Calculated properties

crystal  space group  theory  result
Rb2AgSrCl5 (rubidium silver strontium chloride)  Cmc21, no. 36  r2SCAN with spin–orbit coupling  hole-band spin splitting 31 meV; spin-splitting parameter α of the valence band 0.39 eV Å; spin splitting of the conduction band 0.00 meV
BaNbO6SrY  P222, no. 16  r2SCAN with spin–orbit coupling  hole-band spin splitting 0.00 meV; spin splitting of the conduction band 0.00 meV
BaGaO7YZn3  P63mc, no. 186  r2SCAN with spin–orbit coupling  hole-band spin splitting 0.00 meV; spin splitting of the conduction band 0.00 meV
F6Fr2O2  P1, no. 1  r2SCAN with spin–orbit coupling  hole-band spin splitting 2 meV; spin splitting of the conduction band 3 meV
C10H12O2  P-1, no. 2  r2SCAN with spin–orbit coupling  hole-band spin splitting 0.00 meV; spin-splitting parameter α of the valence band 0.00 eV Å; spin splitting of the conduction band 0.00 meV; CB spin-splitting coefficient α 0.00 eV Å
LaOPZn  R-3m, no. 166  r2SCAN with spin–orbit coupling  hole-band spin splitting 0.00 meV; spin-splitting parameter α of the valence band 0.00 eV Å; spin splitting of the conduction band 0.00 meV; CB spin-splitting coefficient α 0.00 eV Å
LaO6SbSr2  R-3, no. 148  r2SCAN with spin–orbit coupling  hole-band spin splitting 0.00 meV; spin-splitting parameter α of the valence band 0.00 eV Å; spin splitting of the conduction band 0.00 meV; CB spin-splitting coefficient α 0.00 eV Å
C6H16Cl2P2Sn  P-1  r2SCAN with spin–orbit coupling  hole-band spin splitting 0.00 meV; spin-splitting parameter α of the valence band 0.00 eV Å; spin splitting of the conduction band 0.00 meV; CB spin-splitting coefficient α 0.00 eV Å
Sr-åkermanite (strontium magnesium disilicate)  P-421m, no. 113  r2SCAN with spin–orbit coupling  hole-band spin splitting 0.00 meV; spin splitting of the conduction band 0.00 meV
SrAg2GeS4  I222  r2SCAN with spin–orbit coupling  hole-band spin splitting 0.00 meV; spin-splitting parameter α of the valence band 0.06 eV Å; spin splitting of the conduction band 0.00 meV
K2BaGeO4  I-4  r2SCAN with spin–orbit coupling  hole-band spin splitting 32 meV; spin splitting of the conduction band 0.00 meV
Rb3Rh2H9 (rubidium rhodium hydride)  P63/mmc, no. 194  r2SCAN with spin–orbit coupling  hole-band spin splitting 0.00 meV; spin-splitting parameter α of the valence band 0.00 eV Å; spin splitting of the conduction band 0.00 meV; CB spin-splitting coefficient α 0.00 eV Å
C24H19NO5S  P1, no. 1  r2SCAN with spin–orbit coupling  hole-band spin splitting 0.00 meV; spin splitting of the conduction band 0.00 meV
ordered Ba0.8Sr0.2O  I4/m, no. 87  r2SCAN with spin–orbit coupling  hole-band spin splitting 0.00 meV; spin-splitting parameter α of the valence band 0.00 eV Å; spin splitting of the conduction band 0.00 meV; CB spin-splitting coefficient α 0.00 eV Å
Ca5NbN5  Pbcm  r2SCAN with spin–orbit coupling  hole-band spin splitting 0.00 meV; spin-splitting parameter α of the valence band 0.00 eV Å; spin splitting of the conduction band 0.00 meV; CB spin-splitting coefficient α 0.00 eV Å
C6H6N4Ni  Pbcn, no. 60  r2SCAN with spin–orbit coupling  hole-band spin splitting 0.00 meV; spin-splitting parameter α of the valence band 0.00 eV Å; spin splitting of the conduction band 0.00 meV; CB spin-splitting coefficient α 0.00 eV Å
LaMg3As3 (lanthanum magnesium arsenide)  P63/mmc, no. 194  r2SCAN with spin–orbit coupling  hole-band spin splitting 0.00 meV; spin-splitting parameter α of the valence band 0.00 eV Å; spin splitting of the conduction band 0.00 meV; CB spin-splitting coefficient α 0.00 eV Å
Sr5Ag2F12  C2/m  r2SCAN with spin–orbit coupling  hole-band spin splitting 0.00 meV; spin-splitting parameter α of the valence band 0.00 eV Å; spin splitting of the conduction band 0.00 meV; CB spin-splitting coefficient α 0.00 eV Å
Bi2ClGaS4  C2/m, no. 12  r2SCAN with spin–orbit coupling  hole-band spin splitting 0.00 meV; spin-splitting parameter α of the valence band 0.00 eV Å; spin splitting of the conduction band 0.00 meV; CB spin-splitting coefficient α 0.00 eV Å
CsAgZnCl4 (cesium silver zinc chloride)  P21/m, no. 11  r2SCAN with spin–orbit coupling  hole-band spin splitting 0.00 meV; spin-splitting parameter α of the valence band 0.00 eV Å; spin splitting of the conduction band 0.00 meV; CB spin-splitting coefficient α 0.00 eV Å
C14H14N4O4  P-1, no. 2  r2SCAN with spin–orbit coupling  hole-band spin splitting 0.00 meV; spin-splitting parameter α of the valence band 0.00 eV Å; spin splitting of the conduction band 0.00 meV; CB spin-splitting coefficient α 0.00 eV Å
Na2MgCdCl6  R3  r2SCAN with spin–orbit coupling  hole-band spin splitting 16 meV; spin splitting of the conduction band 0.00 meV
CsAu(SeO4)2  C2/m  r2SCAN with spin–orbit coupling  hole-band spin splitting 0.00 meV; spin-splitting parameter α of the valence band 0.00 eV Å; spin splitting of the conduction band 0.00 meV; CB spin-splitting coefficient α 0.00 eV Å
Bi2C4O6  C2/m, no. 12  r2SCAN with spin–orbit coupling  hole-band spin splitting 0.00 meV; spin-splitting parameter α of the valence band 0.00 eV Å; spin splitting of the conduction band 0.00 meV; CB spin-splitting coefficient α 0.00 eV Å
C6H12N2O2S  P-1  r2SCAN with spin–orbit coupling  hole-band spin splitting 0.00 meV; spin-splitting parameter α of the valence band 0.00 eV Å; spin splitting of the conduction band 0.00 meV; CB spin-splitting coefficient α 0.00 eV Å
AlRhO3 (aluminum rhodium oxide)  P63/mmc, no. 194  r2SCAN with spin–orbit coupling  hole-band spin splitting 0.00 meV; spin-splitting parameter α of the valence band 0.00 eV Å; spin splitting of the conduction band 0.00 meV; CB spin-splitting coefficient α 0.00 eV Å
cesium sodium lanthanum chloride  C2/m, no. 12  r2SCAN with spin–orbit coupling  hole-band spin splitting 0.00 meV; spin-splitting parameter α of the valence band 0.00 eV Å; spin splitting of the conduction band 0.00 meV; CB spin-splitting coefficient α 0.00 eV Å
BaAl2(CO3)2(OH)4·3H2O  P-1, no. 2  r2SCAN with spin–orbit coupling  hole-band spin splitting 0.00 meV; spin-splitting parameter α of the valence band 0.00 eV Å; spin splitting of the conduction band 0.00 meV; CB spin-splitting coefficient α 0.00 eV Å
Mg2ZnWN4 (magnesium zinc tungsten nitride)  I-42m, no. 121  r2SCAN with spin–orbit coupling  hole-band spin splitting 39 meV; spin splitting of the conduction band 8 meV; CB spin-splitting coefficient α 0.29 eV Å
Br4I3Nb3S  P3m1, no. 156  r2SCAN with spin–orbit coupling  hole-band spin splitting 28 meV; spin-splitting parameter α of the valence band 0.13 eV Å; spin splitting of the conduction band 3 meV
Ca2BiIrO8 (calcium bismuth iridium oxide)  Cmmm, no. 65  r2SCAN with spin–orbit coupling  hole-band spin splitting 0.00 meV; spin-splitting parameter α of the valence band 0.00 eV Å; spin splitting of the conduction band 0.00 meV; CB spin-splitting coefficient α 0.00 eV Å
C6H12CaO12S2  P-1, no. 2  r2SCAN with spin–orbit coupling  hole-band spin splitting 0.00 meV; spin-splitting parameter α of the valence band 0.00 eV Å; spin splitting of the conduction band 0.00 meV; CB spin-splitting coefficient α 0.00 eV Å